Computed values

Formula, Symmetry, System, Theory, Result, observed
Au2Be, I4/mmm, -, r2SCAN, ρ_calc 15.55 g/cc; formation energy ΔEcp relative to the most competing phases -5 meV atom⁻¹; cohesion energy 3.67 eV/atom; total density of states (TDOS) at EF 0.23 per eV per atom, -
KCd4Ga5S12, "P1, No. 1", -, r2SCAN+rVV10, mean atomic volume 23.3 Å^3/atom, -
D022 tantalum trialuminide, "I4/mmm, No. 139", -, r2SCAN, ρ_calc 6.97 g/cc; formation energy ΔEcp relative to the most competing phases -119 meV atom⁻¹; cohesion energy 5.04 eV/atom; total density of states (TDOS) at EF 0.16 per eV per atom, "density 6.889 g/cm³ (X-ray), cohesive energy 4.79 eV per atom (DO22, derived from heat of formation)"
Ti8O2N3, "C2/m, No. 12", (110) slab, r2SCAN, WF 3.57 eV, -